Computed values

With DD-PBE0 on HSE06 geometries, we obtain for Cr on B's site in BN (space group F-43m) (charge -2, spin 5/2, about Td symmetry) a net unpaired spin on all boron atoms combined of 0.70 electrons, a net unpaired spin on all chromium atoms combined of 3.65 electrons and a net unpaired spin on all nitrogen atoms combined of 0.65 electrons.
With hybrid DFT (HSE06), we obtain for B on C's site next to B on Si's site in 3C-SiC (space group F-43m) (3C polytype, charge +1, spin 1/2, about Cs symmetry) (remark: probably depends on the cell's size) a net unpaired spin on all boron atoms combined of 0.28 electrons, a net unpaired spin on all carbon atoms combined of 0.56 electrons and a net unpaired spin on all silicon atoms combined of 0.16 electrons.